Calculated properties

formula & space group & case & functional & remark & result \\
\hline
GeSe2 in non-crystalline form & - & one He atom, saddle-point configuration at one amorphous cell's bottleneck, nearest atom 2.46 Å from the bottleneck center in the gas-free matrix, minimum penetrant–matrix distance He–Se 2.82 Å & r²SCAN+rVV10 & a learned potential made the glass & net Bader charge of the helium atom -0.03 e; maximum host-atom displacement 0.41 Å; strain energy of the glass network 0.08 eV \\
Ta2N & P-31m & interstitial He, another low site, He next to 4 Ta and 1 N, 1.72 Å from the nearest ideal Ta site & DFT (r2SCAN) & - & He Bader charge -0.18 e; V_Bader(He) 3.7 Å^3 \\
Ti & P63/mmc & interstitial He, another low site, He next to 4 Ti, 1.65 Å from the nearest ideal Ti site & DFT (r2SCAN) & - & He Bader charge -0.24 e; V_Bader(He) 4.6 Å^3 \\